Formula; Space group; System; Method; Remark; Result
bare Ir(111); -; "N atom (in C8H20N2Si; bonded to 2 C and Si) of reacted SiH2(NEt2)2 (split into C8H20N2Si (on Ir) and 2 × H (on Ir)), coverage 0.63 per nm²"; r²SCAN ΔSCF on r²SCAN+rVV10 geometries; "not checked against measurements; other products may be lower"; "core-level N 1s binding-energy shift (relative to N bonded to 2 C and Si in gaseous SiH2(NEt2)2, after adding the adsorbate-free surface's work function) 0.04 eV; initial-state part of the N 1s shift (relative to N bonded to 2 C and Si in gaseous SiH2(NEt2)2, after adding the adsorbate-free surface's work function) 2.18 eV; final-state (screening) part of the N 1s shift (relative to N bonded to 2 C and Si in gaseous SiH2(NEt2)2, after adding the adsorbate-free surface's work function) -2.14 eV"
nitrided Si(001)/SiO2 stack; -; "N atom (bonded to 3 Si at 1.73 to 1.83 Å; 3.2 Å from the defect's centre; 0.3 Å into the amorphous SiO2 from the interface) at a Si dangling bond (backed by three Si) with N in place of the Si (charge 0; 1.8 Å into the Si from the interface) in a stack"; PBEsol ΔSCF on HSE06 geometries; "atoms' shifts narrowly missed their lab check; one small model of the interface"; "ΔE_B(N 1s) relative to the same atom in the defect-free system 0.09 eV; initial-state N 1s binding energy shift relative to the same atom in the defect-free structure 0.15 eV; final-state term of ΔE_B(N 1s) relative to the same atom in the defect-free model -0.06 eV"
bare InP (110) substrate; -; "N atom (bonded to 2 C and Hf, and to In of the surface; one of 2 alike) of intact adsorbed Hf(NMe2)4, coverage 0.68 × 10¹⁴ cm⁻²"; HSE06 ΔSCF on r²SCAN+rVV10 geometries; not checked against measurements; N 1s ΔBE (ref.: N bound to 2 C and 1 Hf in gaseous Hf[N(CH3)2]4) 0.41 eV
Si3N4/Al0.25Ga0.75N (polar faces); -; "N atom (bonded to 3 Si at 1.70 to 1.78 Å; 1.8 Å from the defect's centre; 3.7 Å into the amorphous Si3N4 from the interface at the N face (000-1) of Al0.25Ga0.75N) at a Si dangling bond (backed by three N) (charge 0; spin moment 1 μB; 5.1 Å into the amorphous Si3N4 from the interface at the N face (000-1) of Al0.25Ga0.75N) in a stack"; PBEsol ΔSCF on HSE06 geometries; "atoms' shifts narrowly missed their lab check; one small model of the interface; the mean of any spin-split line; includes this model's interface dipole"; N 1s binding energy minus its average over interior sites of the Al0.25Ga0.75N without the defect -0.02 eV
hydroxylated monoclinic ZrO2(-111) surface (4.5 bridging OH/nm²); -; "N atom (bonded to 2 C and Zr, and to Zr of the surface; one of 2 alike) of intact adsorbed Zr(NEtMe)4, coverage 0.75 × 10¹⁴ cm⁻²"; HSE06 ΔSCF on r²SCAN+rVV10 geometries; "not checked against measurements; a bond of the surface opens"; N 1s binding energy shift relative to N bonded to 2 C and Zr in gas-phase TEMAZ -0.40 eV
bare GaAs(110); -; "N atom (bonded to 2 C and Sn; one of 2 alike) of intact adsorbed Sn(NMe2)4, coverage 0.74 per nm²"; HSE06 ΔSCF on r²SCAN+rVV10 geometries; "not checked against measurements; partly dissociated, with a bond stretched by over 18%"; ΔBE(N 1s) relative to N bound to 2 C and Sn in TDMASn vapor -0.95 eV
a-HfO2 with OH coverage of 6.7 nm⁻²; -; "N atom (in C4H13HfN2O; bonded to 2 C and Hf, and to Hf of the surface) of the adsorbed product of the step O-Hf(NMe2)3* + H2O → O-Hf(NMe2)2(OH)* + HNMe2 (earlier: Hf(NMe2)4 binds at O-H and loses NMe2 as HNMe2), coverage 0.84 × 10¹⁴ cm⁻²"; r²SCAN ΔSCF on r²SCAN+rVV10 geometries; "not checked against measurements; one small patch, and a learned potential made the glass; the product may have lower forms"; "N 1s ΔBE (ref.: N bound to 2 C and 1 Hf in gaseous Hf[N(CH3)2]4) -0.44 eV; N 1s core-level shift in the initial-state approximation, referenced to N bonded to 2 C and Hf in gas-phase Hf[N(CH3)2]4 0.48 eV; part of the N 1s core-level shift arising from screening of the core hole, referenced to N bonded to 2 C and Hf in tetrakis(dimethylamino)hafnium vapor -0.92 eV"
wurtzite AlN; P63mc; Ga on Al's site next to Ti on Al's site, charge +1, atom: N with 2 Al at 1.91 Å, 1 Ti at 1.92 Å and 1 Ga at 1.99 Å, 1.9 Å from the defect; HSE06 ΔSCF on r²SCAN geometries; such values missed their lab check; N 1s core-level shift (CLS) referenced to the ideal bulk crystal 0.88 eV
epitaxial Al0.25Ga0.75N constrained to the in-plane lattice of its GaN(0001) substrate; -; "N atom (bonded to 1 H at 1.00 Å and 3 Ga at 1.96 Å; bonded to the added H; 3.9 Å into the GaN from the interface at the Ga face (0001) of GaN) at interstitial H (charge +1; 5.0 Å into the GaN from the interface at the Ga face (0001) of GaN) in a stack"; r²SCAN ΔSCF on HSE06 geometries; "atoms' shifts narrowly missed their lab check; one small model of the interface; the alloy is an ordered stand-in"; ΔE_B(N 1s) relative to the same atom in the defect-free system 1.25 eV
adsorbate-free Cu (100) facet; -; N atom (bonded to 3 H, and to Cu of the surface) of intact adsorbed NH3, coverage 0.99 × 10¹⁴ cm⁻²; PBEsol ΔSCF on r²SCAN+rVV10 geometries; not checked against measurements; XPS chemical shift of N 1s vs. N bonded to 3 H in NH3(g) (adsorbate-free surface work function added) -0.73 eV
Si3N4/Si(001) stack; -; "N atom (bonded to 1 H at 1.02 Å and 2 Si at 1.70 to 1.73 Å; 0.5 Å from the defect's centre; 0.1 Å into the amorphous Si3N4 from the interface) at an N dangling bond (backed by two Si) with added H (charge +2; 0.1 Å into the amorphous Si3N4 from the interface) in a stack"; PBEsol ΔSCF on HSE06 geometries; "atoms' shifts narrowly missed their lab check; one small model of the interface; includes a wider rearrangement of the stack"; "ΔE_B(N 1s) relative to the same atom in the defect-free system 0.59 eV; initial-state N 1s binding energy shift relative to the same atom in the defect-free structure 0.68 eV; final-state term of ΔE_B(N 1s) relative to the same atom in the defect-free model -0.09 eV"
hydroxylated wurtzite ZnO(0001) (5.6 bridging OH/nm²); -; "N atom (in C6H16NSi; bonded to 2 C and Si) of reacted SiH3(NiPr2) (split into C6H16NSi (on O) and H (on Zn)), coverage 0.92 × 10¹⁴ cm⁻²"; r²SCAN ΔSCF on r²SCAN+rVV10 geometries; "not checked against measurements; the slab has an unscreened polarization field; other products may be lower"; "N 1s core-electron binding energy shift (ΔCEBE) relative to N attached to 2 C and Si in an isolated SiH3(NiPr2) molecule -2.04 eV; N 1s initial-state shift with respect to N bound to 2 C and Si in the gas-phase SiH3(NiPr2) molecule -0.95 eV; final-state (screening) contribution to the N 1s core-level shift relative to N bonded to 2 C and Si in gaseous SiH3(NiPr2) -1.09 eV"
Si3N4/GaN (polar faces); -; "N atom (bonded to 4 Ga at 1.87 to 2.02 Å; 3.2 Å from the defect's centre; 5.9 Å into the GaN from the interface at the N face (000-1) of GaN) at an N vacancy (charge +3; 6.0 Å into the GaN from the interface at the N face (000-1) of GaN) in a stack"; HSE06 ΔSCF; "atoms' shifts narrowly missed their lab check; one small model of the interface"; ΔE_B(N 1s) relative to the same atom in the defect-free system 1.34 eV
anatase TiO2(001) hydroxylated to 4.7 terminal OH groups/nm²; -; N atom (bonded to 3 C, and to Ti of the surface) of intact adsorbed NEt3, coverage 0.78 × 10¹⁴ cm⁻²; r²SCAN ΔSCF on r²SCAN+rVV10 geometries; "not checked against measurements; the real surface's full reconstruction is left out; at best metastable, as a reacted form is lower"; "core-level N 1s binding-energy shift (relative to N bonded to 3 C in gaseous NEt3) 0.41 eV; initial-state part of the N 1s shift (relative to N bonded to 3 C in gaseous NEt3) 2.05 eV; final-state (screening) part of the N 1s shift (relative to N bonded to 3 C in gaseous NEt3) -1.64 eV"
p(2×1)-O/Mo(110) (0.5 ML, threefold hollow); -; "N atom (bonded to 2 C and Hf, and to Mo of the surface; one of 2 alike) of intact adsorbed HfCp(NMe2)3, coverage 0.89 × 10¹⁴ cm⁻²"; r²SCAN ΔSCF on r²SCAN+rVV10 geometries; "not checked against measurements; at best metastable, as a reacted form is lower"; "core-level N 1s binding-energy shift (relative to N bonded to 2 C and Hf in gaseous HfCp(NMe2)3, a mean over 3 such atoms, after adding the adsorbate-free surface's work function) 0.33 eV; initial-state part of the N 1s shift (relative to N bonded to 2 C and Hf in gaseous HfCp(NMe2)3, a mean over 3 such atoms, after adding the adsorbate-free surface's work function) 2.44 eV; final-state (screening) part of the N 1s shift (relative to N bonded to 2 C and Hf in gaseous HfCp(NMe2)3, a mean over 3 such atoms, after adding the adsorbate-free surface's work function) -2.11 eV"
metal-insulator-metal stack of monoclinic (010) ZrO2 with (001) TiN electrodes; -; "N atom (bonded to 5 Ti at 2.05 to 2.15 Å and 1 Al at 2.32 Å; bonded to the added Al; in the electrode's outer plane) at Al on Zr's site (2.4 Å into the monoclinic ZrO2(010) from the electrode's outer plane) in a stack"; r²SCAN ΔSCF; "atoms' shifts narrowly missed their lab check; one small model of the interface; the stack has a lower, rebuilt form; includes a wider rearrangement of the stack; the stack's own moments are left out"; ΔE_B(N 1s) relative to the same atom in the defect-free system -0.20 eV